DFT results

| Formula | Space group | System | Theory | Remark | Result |
|---|---|---|---|---|---|
| cubic SnIrMnTi(110) surface | F-43m | thickness t = 6.5 Å | r2SCAN meta-GGA | doubtful | net moment 1.0 μB/atom |
| tetragonal In₂Ru₂LaB | P4/mmm | carbon-on-boron substitution, on 1 of 4 sublattice sites | r2SCAN meta-GGA | - | substitution energy 1.0 eV |
| tetragonal VLi₂GeO₅ | P4/nmm | magnesium-on-lithium substitution, dopant: Mg, 12.5% | optB88-vdW | - | net spin moment of the cell 5 μB; largest spin moment on one atom 1.264 μB |
| monoclinic Sn₃HgSbP | P2₁/m | - | r2SCAN meta-GGA | doubtful: it includes the strain energy of another functional's geometry | energy of formation 0.1 eV/atom |
| CrPt6Au | P4/mmm | Ga substituting for Au, 1 in 4 | SevenNet-0 (machine-learned potential) | - | substitution energy -1.7 eV |
| α-VNaO₃(001) surface | - | thickness t = 11.1 Å | r2SCAN+D3(BJ) | - | ionization energy 7.1 eV |
| cubic Mn₂CuSe₄ | Fd-3m | neutral manganese-on-copper antisite defect, 28-atom simulation cell | GGA-PBEsol | - | density of states within about 0.4 eV of the Fermi level 0.727 states/eV per atom; spin polarisation near the Fermi level -43.87 %; net spin moment of the cell 24.17 μB; largest spin moment on one atom 3.522 μB |
| monoclinic ZnHg₄Cd₃S₈ | Pm | silver-on-cadmium substitution (site 3 of 3), on 1 of 6 sublattice sites | r2SCAN+D4 | - | substitution energy 2.2 eV |
| SnGeTe2 | Cm | - | HSE06 hybrid DFT | - | calculated smallest direct gap 0.336 eV |
| BaZn2Al5 | Immm | (100) surface, 4.2 Å film | GAM | doubtful: it includes the strain energy of another functional's geometry | surface energy 0.9 J/m2 |
| hexagonal Sn₆Mn₆Hf(10-11) surface | P6/mmm | thickness t = 4.1 Å | r2SCAN meta-GGA | - | net moment 1.9 μB/atom |
| rhombohedral Bi₂CuCs₅ | R-3m | - | HSEsol | - | calculated band gap 0.9 eV |